Computed values

When C₁₂H₁₆Cl₂N₂O in P-1 is calculated with r2SCAN+rVV10, the CBM effective mass is 6.70 m0.
When Cs₄F₁₂Mg₃Sr in R-3m is calculated with r2SCAN, the CBM effective mass is 0.46 m0.
We ran r2SCAN+U+rVV10 on BiCrCl6 in C2 and found that its CBM effective mass is 9.20 m0.
We ran r2SCAN+rVV10 on Br₈CdIn₃K₃ in R-3m and found that its CBM effective mass is 1.00 m0.
We ran r2SCAN+U on Cl₂F₅Rb₃V₂ in I4/mmm and found that its CBM effective mass is 2.30 m0.
We ran r2SCAN on Mg₂N₃Ta in C2/m and found that its CBM effective mass is 0.43 m0.
When Hf₃Lu₄O₁₂ in P-1 is calculated with r2SCAN, the CBM effective mass is 1.60 m0.
When LaAlIrO6 in P-31c is calculated with r2SCAN, the CBM effective mass is 3.40 m0.
We ran r2SCAN on rubidium strontium orthophosphate in Pnma and found that its CBM effective mass is 0.46 m0.
We ran r2SCAN on Ba2AuInO4 in P4/mmm and found that its CBM effective mass is 0.49 m0.
When Ba6Ti2Nb10Si8O51 in P1 is calculated with r2SCAN, the CBM effective mass is 5.00 m0.
We ran r2SCAN+U on F₆Na₂V in C2/m and found that its CBM effective mass is 25.00 m0.
When F₆SnW in C2/c is calculated with r2SCAN+U, the CBM effective mass is 6.20 m0.
When CuPaS₅Sn₂ in Cmc2₁ is calculated with r2SCAN+rVV10, the CBM effective mass is 8.90 m0.
When F₆InMnMo in P-31c is calculated with r2SCAN+U, the CBM effective mass is 0.93 m0.
We ran r2SCAN+rVV10 on CsTaH2Cl8 in P-1 and found that its CBM effective mass is 4.40 m0.
We ran r2SCAN+rVV10 on Cl₂F₄GeTl₂ in C2/m and found that its CBM effective mass is 0.84 m0.
When FeNa₂O₄Rh in P2/m is calculated with r2SCAN+U, the CBM effective mass is 2.10 m0.
When Rb2PaUS6 in Fm-3m is calculated with r2SCAN+rVV10, the CBM effective mass is 2.80 m0.
When Ag₂Cl₈CrCs in P-1 is calculated with r2SCAN+U+rVV10, the CBM effective mass is 15.00 m0.
When KEuPSe4 in Pnma is calculated with r2SCAN+rVV10, the CBM effective mass is 0.90 m0.
We ran r2SCAN+U on Na5MnZr2F15 in Cmcm and found that its CBM effective mass is 10.00 m0.
We ran r2SCAN on Tm2Ru2O7 in Fd-3m and found that its CBM effective mass is 1.30 m0.
We ran r2SCAN+rVV10 on C2H7N4O5PZn in P21/c and found that its CBM effective mass is 6.90 m0.